## interface between Mg(0001) and rutile-structured MgF2(101)
r2SCAN+rVV10 results
spacing: 2.09 Å